Simulation summary

Q: What does HSE06//r2SCAN+rVV10 give for the removal of one surface atom as PBr3(g) on InP(110) slab with 6.1 HBr per nm² adsorbed on its originally bare surface (1.47 nm² surface cell) (remark: not checked against measurements; a rebuilt layer, which a real surface needn't reach; an upper bound)?
A: The energy of removal at the most favourable site found, using surface ligands where any are needed is 4.01 eV.

Task: estimate the RPBE//r2SCAN+rVV10 result for the removal of one surface atom as YCl3(g) on initially bare bixbyite Y2O3(111), after adsorbing 3.1 HCl per nm² (1.94 nm² cell) (remark: not checked against measurements; a rebuilt layer, which a real surface needn't reach; an upper bound).
Answer: energy of removal at the most favourable site found, using surface ligands where any are needed 4.95 eV

Task: estimate the HSE06//r2SCAN+rVV10 result for the removal of one surface atom as SiBr2(g) on initially clean Si(100)-p(2×2) with buckled dimers after adsorption of 1.7 HBr molecules per nm² (1.18 nm² surface cell) (remark: not checked against measurements; an upper bound).
Answer: energy of removal at the most favourable site found, using surface ligands where any are needed 5.52 eV

Task: estimate the rev-vdW-DF2//r2SCAN+rVV10 result for the removal of one surface atom as NH3(g) on AlN(0001) (0.75 ML NH₂ and 0.25 ML NH₃ filling the Al top sites) + 4.0 HF adsorbed per nm² (1.00 nm² surface cell) (remark: not checked against measurements; an upper bound; the polar slab has an unscreened field).
Answer: energy of removal at the most favourable site found, using surface ligands where any are needed 0.39 eV

Task: estimate the RPBE//r2SCAN+rVV10 result for the removal of one surface atom as InF3(g) on fluorinated bixbyite In2O3(111), with 3.4 bridging F per nm², after replacing 2.3 O per nm² by 2 F each (1.78 nm² cell) (remark: not checked against measurements; a rebuilt layer, which a real surface needn't reach; an upper bound).
Answer: energy of removal at the most favourable site found, using surface ligands where any are needed 3.31 eV

Task: estimate the HSE06//r2SCAN+rVV10 result for the removal of one surface atom as ZnF2(g) on reconstructed fluorinated wurtzite ZnO(101̄0) surface bearing F, after adsorption of 0.7 HF molecules per nm² (1.34 nm² surface cell) (remark: not checked against measurements; a rebuilt layer, which a real surface needn't reach; an upper bound).
Answer: energy of removal at the most favourable site found, using surface ligands where any are needed 2.84 eV

Task: estimate the rev-vdW-DF2//r2SCAN+rVV10 result for the removal of one surface atom as SiCl4(g) on initially bare β-Si3N4(10-10), after replacing 2.3 N per nm² by 3 Cl each (1.32 nm² cell) (remark: not checked against measurements; a rebuilt layer, which a real surface needn't reach; an upper bound).
Answer: energy of removal at the most favourable site found, using surface ligands where any are needed 7.27 eV

Task: estimate the rev-vdW-DF2//r2SCAN+rVV10 result for the removal of one surface atom as SiF4(g) on rearranged form of amorphous SiO2 with free OH, after adsorbing 4.1 HF per nm² (1.45 nm² cell) (remark: not checked against measurements; a rebuilt layer, which a real surface needn't reach; an upper bound; one patch of a glass that a learned potential made).
Answer: energy of removal at the most favourable site found, using surface ligands where any are needed 7.14 eV

Task: estimate the RPBE//r2SCAN+rVV10 result for the removal of one surface atom as H2O(g) on rearranged form of amorphous Al2O3 with OH, after adsorbing 7.2 HCl per nm² (1.11 nm² cell) (remark: not checked against measurements; a rebuilt layer, which a real surface needn't reach; an upper bound; one patch of a glass that a learned potential made).
Answer: energy of removal at the most favourable site found, using surface ligands where any are needed 0.55 eV

Q: What does RPBE//r2SCAN+rVV10 give for the removal of one surface atom as Si(g) on 4H-SiC(0001), with one OH on each top Si atom (0.98 nm² surface cell) (remark: not checked against measurements; an upper bound; on the hexagonally stacked one of this polytype's two terraces)?
A: The energy of removal at the most favourable site found, using surface ligands where any are needed is 10.73 eV.

Task: estimate the HSE06//r2SCAN+rVV10 result for the removal of one surface atom as NH3(g) on GaN(0001), with OH on three in four of the top Ga atoms and H2O on the rest, after adsorbing 7.6 HCl per nm² (1.05 nm² cell) (remark: not checked against measurements; a rebuilt layer, which a real surface needn't reach; an upper bound; the polar slab has an unscreened field; the starting surface has a lower form).
Answer: energy of removal at the most favourable site found, using surface ligands where any are needed 1.52 eV

Task: estimate the r2SCAN+rVV10 result for the removal of one surface atom as CuBr2(g) on initially bare Cu(110), after adsorbing 2.8 Br per nm² (0.72 nm² cell) (remark: not checked against measurements; an upper bound).
Answer: energy of removal at the most favourable site found, using surface ligands where any are needed 5.16 eV

Task: estimate the RPBE//r2SCAN+rVV10 result for the removal of one surface atom as ZrCl4(g) on initially bare monoclinic ZrO2(-111), after replacing 5.3 O per nm² by 2 Cl each (1.33 nm² cell) (remark: not checked against measurements; a rebuilt layer, which a real surface needn't reach; an upper bound).
Answer: energy of removal at the most favourable site found, using surface ligands where any are needed -0.27 eV

Task: estimate the HSE06//r2SCAN+rVV10 result for the removal of one surface atom as ZnBr2(g) on initially bare amorphous InGaZnO4, after adsorbing 3.4 HBr per nm² (1.16 nm² cell) (remark: not checked against measurements; a rebuilt layer, which a real surface needn't reach; an upper bound; one patch of a glass that a learned potential made).
Answer: energy of removal at the most favourable site found, using surface ligands where any are needed 3.22 eV

Q: What does r2SCAN+rVV10 give for the removal of one surface atom as GaF(g) on GaAs(110) slab with 4.4 HF per nm² adsorbed on its originally bare surface (1.35 nm² surface cell) (remark: not checked against measurements; an upper bound)?
A: The energy of removal at the most favourable site found, using surface ligands where any are needed is 4.03 eV.

Q: What does rev-vdW-DF2//r2SCAN+rVV10 give for the removal of one surface atom as H2O(g) on hydroxylated m-HfO₂(001) (7.6 bridging OH/nm²) after adsorption of 0.9 HCl/nm² (1.05 nm² surface cell) (remark: not checked against measurements; an upper bound)?
A: The energy of removal at the most favourable site found, using surface ligands where any are needed is 1.43 eV.

Task: estimate the rev-vdW-DF2//r2SCAN+rVV10 result for the removal of one surface atom as MgF2(g) on MgO(100) slab with 11.4 HF per nm² adsorbed on its originally bare surface (1.41 nm² surface cell) (remark: not checked against measurements; a rebuilt layer, which a real surface needn't reach; an upper bound).
Answer: energy of removal at the most favourable site found, using surface ligands where any are needed 5.08 eV

Q: What does RPBE//r2SCAN+rVV10 give for the removal of one surface atom as PtCl2(g) on clean Pt(110) surface after uptake of 9.2 Cl atoms/nm² (0.87 nm² surface cell) (remark: not checked against measurements; an upper bound)?
A: The energy of removal at the most favourable site found, using surface ligands where any are needed is 0.91 eV.

Task: estimate the r2SCAN+rVV10 result for the removal of one surface atom as AlH3(g) on initially bare RuAl(110), after adsorbing 23.9 H per nm² (1.00 nm² cell) (remark: not checked against measurements; an upper bound; its electronic state is in doubt; r2SCAN+rVV10's magnetism here may be an artefact).
Answer: energy of removal at the most favourable site found, using surface ligands where any are needed 6.01 eV

Q: What does RPBE//r2SCAN+rVV10 give for the removal of one surface atom as AgBr(g) on clean Ag(100) surface after uptake of 6.0 Br atoms/nm² (1.33 nm² surface cell) (remark: not checked against measurements; an upper bound)?
A: The energy of removal at the most favourable site found, using surface ligands where any are needed is 1.49 eV.

Q: What does rev-vdW-DF2//r2SCAN+rVV10 give for the removal of one surface atom as AlCl(g) on initially bare Al(111), after adsorbing 10.9 Cl per nm² (0.83 nm² cell) (remark: not checked against measurements; a rebuilt layer, which a real surface needn't reach; an upper bound)?
A: The energy of removal at the most favourable site found, using surface ligands where any are needed is 2.00 eV.

Task: estimate the HSE06//r2SCAN+rVV10 result for the removal of one surface atom as H2O(g) on initially clean rutile TiO₂(110) with 1.7 adsorbed HF molecules per nm² (1.15 nm² surface cell) (remark: not checked against measurements; a rebuilt layer, which a real surface needn't reach; an upper bound; sensitive to the slab's thickness).
Answer: energy of removal at the most favourable site found, using surface ligands where any are needed 0.98 eV

Task: estimate the rev-vdW-DF2//r2SCAN+rVV10 result for the removal of one surface atom as W(g) on clean W(110) surface after uptake of 10.6 O atoms/nm² (0.85 nm² surface cell) (remark: not checked against measurements; an upper bound).
Answer: energy of removal at the most favourable site found, using surface ligands where any are needed 10.61 eV

Task: estimate the rev-vdW-DF2//r2SCAN+rVV10 result for the removal of one surface atom as SiF4(g) on initially bare Si0.5Ge0.5(100), with buckled dimers (p(2×2)), after adsorbing 6.5 HF per nm² (1.23 nm² surface cell) (remark: not checked against measurements; a rebuilt layer, which a real surface needn't reach; an upper bound; one random arrangement of the alloy).
Answer: energy of removal at the most favourable site found, using surface ligands where any are needed 1.31 eV